Computed values

| compound | case | functional | remark | work function [eV] |
|---|---|---|---|---|
| SnInScTe4 | sheet | vdW-DF-cx | doubtful | 4.81 |
| SnSeTe | isolated sheet | DFT-LDA | - | 5.48 |
| SnWSeS3 | isolated sheet | HSE12s | doubtful | 5.84 |
| CoFePI | isolated sheet, +3% in-plane biaxial strain | rSCAN | doubtful | 3.21 |
| HfZrTaS6 | sheet, -1.2% biaxial strain in its plane | r2SCAN+rVV10 | doubtful | 5.31 |
| ReMo2WS8 | isolated sheet, uniaxial ε = +1% along the shortest lattice translation | DFT-LDA | - | 4.38 |
| Sn3TiSe8 | isolated sheet, keeping the ZrSn3Se8 lattice | v2-sregTM | - | 5.92 |
| ZrSnSSe3 | sheet, +2% uniaxial strain in its plane, at right angles to a shortest lattice vector, other dimensions held | DFT-LDA | doubtful | 6.02 |